{"compound": "Ba8Pt5", "space_group": "Amm2", "system": "H_i defect", "method": "r2SCAN+rVV10", "binding energy for single-H insertion [eV]": 0.61, "partial atomic volume of a single added H atom [Å³]": 2.1, "net spin moment change of the simulation cell after inserting one hydrogen atom [μB]": 0.00}
{"compound": "URu2Pt", "space_group": "P4/mmm", "system": "interstitial H", "method": "r2SCAN", "binding energy for single-H insertion [eV]": -0.38, "partial atomic volume of a single added H atom [Å³]": 3.5, "net spin moment change of the simulation cell after inserting one hydrogen atom [μB]": 0.00}
{"compound": "Cr3Si-type Nb3Si", "system": "H_i defect", "method": "r2SCAN", "binding energy for single-H insertion [eV]": 0.24, "partial atomic volume of a single added H atom [Å³]": 3.3, "net spin moment change of the simulation cell after inserting one hydrogen atom [μB]": 0.00}
{"compound": "Co4Al5Si", "space_group": "P3m1", "system": "interstitial H", "method": "r2SCAN", "binding energy for single-H insertion [eV]": 0.12, "partial atomic volume of a single added H atom [Å³]": 1.6, "net spin moment change of the simulation cell after inserting one hydrogen atom [μB]": -1.14}
{"compound": "Th2Ni7", "space_group": "R-3m", "system": "H_i defect", "method": "r2SCAN", "binding energy for single-H insertion [eV]": 0.08, "partial atomic volume of a single added H atom [Å³]": 3.6, "net spin moment change of the simulation cell after inserting one hydrogen atom [μB]": -0.46}
{"compound": "Ni2N", "space_group": "P4/mmm", "system": "H_i defect", "method": "r2SCAN", "binding energy for single-H insertion [eV]": -0.20, "partial atomic volume of a single added H atom [Å³]": 1.5, "net spin moment change of the simulation cell after inserting one hydrogen atom [μB]": 0.00}
{"compound": "MoCrBe4", "space_group": "P-3m1", "system": "H_i defect", "method": "r2SCAN", "binding energy for single-H insertion [eV]": -0.55, "partial atomic volume of a single added H atom [Å³]": 1.9, "net spin moment change of the simulation cell after inserting one hydrogen atom [μB]": 0.19}
{"compound": "CuZn3", "space_group": "P3m1", "system": "H_i defect", "method": "r2SCAN", "binding energy for single-H insertion [eV]": -0.35, "partial atomic volume of a single added H atom [Å³]": 4.2, "net spin moment change of the simulation cell after inserting one hydrogen atom [μB]": 0.00}
{"compound": "Sm2TmSi2", "space_group": "P4/mbm", "system": "H_i defect", "method": "r2SCAN", "remark": "4f moments left out", "binding energy for single-H insertion [eV]": 0.69, "partial atomic volume of a single added H atom [Å³]": -1.6, "net spin moment change of the simulation cell after inserting one hydrogen atom [μB]": -0.51}
{"compound": "Sc3HfN4", "space_group": "Cmmm", "system": "H_i defect", "method": "r2SCAN", "binding energy for single-H insertion [eV]": -1.60, "partial atomic volume of a single added H atom [Å³]": 3.6, "net spin moment change of the simulation cell after inserting one hydrogen atom [μB]": 0.00}
{"compound": "YCu4Zn8", "space_group": "I4/mmm", "system": "H_i defect", "method": "r2SCAN", "binding energy for single-H insertion [eV]": -0.29, "partial atomic volume of a single added H atom [Å³]": 2.5, "net spin moment change of the simulation cell after inserting one hydrogen atom [μB]": 0.00}
{"compound": "GdMg2Cu9", "space_group": "P63/mmc", "system": "H_i defect", "method": "r2SCAN", "binding energy for single-H insertion [eV]": -0.16, "partial atomic volume of a single added H atom [Å³]": 3.6, "net spin moment change of the simulation cell after inserting one hydrogen atom [μB]": 0.00}
{"compound": "Hf2Ti3Si4", "space_group": "P21/c", "system": "H_i defect", "method": "r2SCAN", "binding energy for single-H insertion [eV]": 0.30, "partial atomic volume of a single added H atom [Å³]": 0.9, "net spin moment change of the simulation cell after inserting one hydrogen atom [μB]": 0.00}
{"compound": "WMo", "space_group": "Fd-3m", "system": "interstitial H", "method": "r2SCAN", "binding energy for single-H insertion [eV]": -0.76, "partial atomic volume of a single added H atom [Å³]": 2.9, "net spin moment change of the simulation cell after inserting one hydrogen atom [μB]": 0.00}
{"compound": "Ti5VC6", "space_group": "C2/m", "system": "H_i defect", "method": "r2SCAN", "binding energy for single-H insertion [eV]": -1.20, "partial atomic volume of a single added H atom [Å³]": 3.1, "net spin moment change of the simulation cell after inserting one hydrogen atom [μB]": 0.00}
{"compound": "TbPdIn", "space_group": "P-62m", "system": "H_i defect", "method": "r2SCAN", "remark": "4f moments left out", "binding energy for single-H insertion [eV]": 0.41, "partial atomic volume of a single added H atom [Å³]": 3.7, "net spin moment change of the simulation cell after inserting one hydrogen atom [μB]": 0.00}
{"compound": "beta1-NiZn", "space_group": "P4/mmm", "system": "H_i defect", "method": "r2SCAN", "binding energy for single-H insertion [eV]": -0.32, "partial atomic volume of a single added H atom [Å³]": 3.0, "net spin moment change of the simulation cell after inserting one hydrogen atom [μB]": 0.00}
{"compound": "Pr3Ni", "space_group": "Pnma", "system": "interstitial H", "method": "r2SCAN", "remark": "4f moments left out", "binding energy for single-H insertion [eV]": 0.81, "partial atomic volume of a single added H atom [Å³]": 2.2, "net spin moment change of the simulation cell after inserting one hydrogen atom [μB]": 0.99}
{"compound": "Mg2Ag3Ga", "space_group": "Cmmm", "system": "interstitial H", "method": "r2SCAN", "binding energy for single-H insertion [eV]": -0.54, "partial atomic volume of a single added H atom [Å³]": 4.1, "net spin moment change of the simulation cell after inserting one hydrogen atom [μB]": 0.00}
{"compound": "Tb2MgPd2", "space_group": "P4/mbm", "system": "H_i defect", "method": "r2SCAN", "remark": "4f moments left out", "binding energy for single-H insertion [eV]": 0.56, "partial atomic volume of a single added H atom [Å³]": -2.0, "net spin moment change of the simulation cell after inserting one hydrogen atom [μB]": 0.00}
{"compound": "SrMg4Pd", "space_group": "Pmma", "system": "H_i defect", "method": "r2SCAN", "binding energy for single-H insertion [eV]": 0.47, "partial atomic volume of a single added H atom [Å³]": 0.8, "net spin moment change of the simulation cell after inserting one hydrogen atom [μB]": 0.00}
{"compound": "Ag2BeSnTe4", "space_group": "I-42m", "system": "interstitial H", "method": "r2SCAN+rVV10", "binding energy for single-H insertion [eV]": -0.94, "partial atomic volume of a single added H atom [Å³]": 15.6, "net spin moment change of the simulation cell after inserting one hydrogen atom [μB]": 0.00}
{"compound": "LaMg11Zn", "space_group": "C2/m", "system": "interstitial H", "method": "r2SCAN", "binding energy for single-H insertion [eV]": 0.17, "partial atomic volume of a single added H atom [Å³]": 1.6, "net spin moment change of the simulation cell after inserting one hydrogen atom [μB]": 0.00}
{"compound": "NdNi4Cu", "space_group": "Cmmm", "system": "H_i defect", "method": "r2SCAN", "remark": "4f moments left out", "binding energy for single-H insertion [eV]": 0.21, "partial atomic volume of a single added H atom [Å³]": 2.7, "net spin moment change of the simulation cell after inserting one hydrogen atom [μB]": -0.55}